DFT results

Within harmonic transition-state theory on RPBE//rev-vdW-DF2, Ta(CH$_{3}$)(NH$_{3}$)Cl$_{2}$* → Ta(NH$_{3}$)Cl$_{2}$* + CH$_{3}$* on TaN(10$\bar{1}$1) (ε phase, N-term.) is found to have a log₁₀ of the forward rate constant k$_{f}$ (s⁻¹) at 200 °C of 7.3, a log₁₀ of the forward rate constant k$_{f}$ (s⁻¹) at 300 °C of 8.4 and a log₁₀ of the forward rate constant k$_{f}$ (s⁻¹) at 400 °C of 9.2.